First-principles data

We ran r2SCAN with spin-orbit coupling on ZnGaSbTe (space group P3m1) (temperature: 300, doping: 20) and found that its conductivity effective mass at an electron concentration of 10²⁰ cm⁻³ and 300 K is 0.22 m0, its peak thermoelectric power factor (PF) for electrons at 300 K with a constant relaxation time of 10 fs is 2.6 μW/(cm K²), its maximum n-type power factor along the best axis at 300 K (τ = 10 fs) is 5.7 μW/(cm K²), its hole conductivity effective mass m*c (p = 10²⁰ cm⁻³, T = 300 K) is 0.69 m0, its p-type PF_max (300 K, τ = 10 fs) is 2.0 μW/(cm K²) and its maximum p-type power factor along the best axis at 300 K (τ = 10 fs) is 2.9 μW/(cm K²).
We ran r2SCAN on Li3Pd2Tl (space group P-62m) and found that its ρ is 7.74 g/cc, its formation energy with respect to competing phases is 61 meV/atom and its DOS at the Fermi level is 0.34 per eV per atom.
When cobalt metagermanate (CoGeO3) (space group R-3) is calculated with r2SCAN, the theoretical Eg (direct) is 1.41 eV.
We ran r2SCAN on Cs2NaCu3F12 (space group C2) and found that its largest atomic magnetic moment is 1.17 μB, its volume magnetization μ0M is 0.00 T and its energy gain of the FM state over the most stable alternative spin configuration is -120 meV per magnetic atom.